Ca2FN (I4_1/amd)
functional: r²SCAN+rVV10
calculated density: 3.12 g/cc
decomposition energy (negative if stable): -81 meV atom⁻¹
crystal binding energy relative to isolated atoms: 4.85 eV/atom

coordination polymer GaSc[Rh(CN)6]2
functional: r²SCAN-D4
calculated density: 1.86 g/cc
largest cavity diameter: 3.83 Å

Ba2Cu13Sr2 (R-3m)
functional: GGA-PBE
calculated density: 5.55 g/cc
decomposition energy (negative if stable): 53 meV atom⁻¹
crystal binding energy relative to isolated atoms: 3.12 eV/atom
DOS(E_F): 0.45 per eV per atom

cubic BaF2 (Fm-3m)
functional: r²SCAN
calculated density: 4.90 g/cc
decomposition energy (negative if stable): -848 meV atom⁻¹
crystal binding energy relative to isolated atoms: 5.45 eV/atom
observed: density = 4.89 g/cm³ (printed as specific gravity), cohesive energy = 5.31 eV per atom (heats of formation)

Ge2NaO3Rb (R32)
functional: r²SCAN
calculated density: 3.80 g/cc
crystal binding energy relative to isolated atoms: 4.15 eV/atom

BaSbO3 (Fm-3m)
functional: r²SCAN
calculated density: 6.66 g/cc
decomposition energy (negative if stable): 68 meV atom⁻¹
crystal binding energy relative to isolated atoms: 4.79 eV/atom

tetragonal ClLaO (P4/nmm)
functional: r²SCAN
calculated density: 5.36 g/cc
decomposition energy (negative if stable): -206 meV atom⁻¹
crystal binding energy relative to isolated atoms: 6.20 eV/atom
observed: density = 5.41 g/cm³ (PbFCl type, X-ray density from lattice constants, X-ray diffraction)

Cl6Li2Pb (R-3)
functional: r²SCAN+rVV10
calculated density: 3.50 g/cc
decomposition energy (negative if stable): 21 meV atom⁻¹
crystal binding energy relative to isolated atoms: 3.04 eV/atom

Mg3BN3 (P63/mmc)
functional: r²SCAN
calculated density: 2.41 g/cc
decomposition energy (negative if stable): 16 meV atom⁻¹
crystal binding energy relative to isolated atoms: 4.71 eV/atom
observed: density = 2.39 g/cm³ (hexagonal, Mg3BN3(I), low-pressure phase)

MgPt2In (Fm-3m)
functional: r²SCAN
calculated density: 13.19 g/cc
decomposition energy (negative if stable): 49 meV atom⁻¹
crystal binding energy relative to isolated atoms: 4.59 eV/atom
DOS(E_F): 0.36 per eV per atom

BaLa3Ga5Si (Amm2)
functional: r²SCAN
calculated density: 5.80 g/cc
decomposition energy (negative if stable): 45 meV atom⁻¹
crystal binding energy relative to isolated atoms: 3.99 eV/atom
DOS(E_F): 0.48 per eV per atom

B2Re2Th (Fddd)
functional: r²SCAN
calculated density: 13.40 g/cc
decomposition energy (negative if stable): 60 meV atom⁻¹
crystal binding energy relative to isolated atoms: 6.94 eV/atom
DOS(E_F): 0.64 per eV per atom

O4PbSi (I4_1/amd)
functional: r²SCAN+rVV10
calculated density: 7.20 g/cc
decomposition energy (negative if stable): 116 meV atom⁻¹
crystal binding energy relative to isolated atoms: 5.15 eV/atom

SrSeO3 (P21/m)
functional: rev-vdW-DF2
calculated density: 4.64 g/cc
decomposition energy (negative if stable): -119 meV atom⁻¹

Rb2K2In2O3 (P-1)
functional: optB86b-vdW
calculated density: 3.96 g/cc
decomposition energy (negative if stable): 3 meV atom⁻¹

GeS3Sn (P2_1/c)
functional: r²SCAN+rVV10
calculated density: 3.90 g/cc
decomposition energy (negative if stable): -5 meV atom⁻¹
crystal binding energy relative to isolated atoms: 3.80 eV/atom
observed: density = 3.879 g/cm³ (monoclinic, calculated from X-ray cell)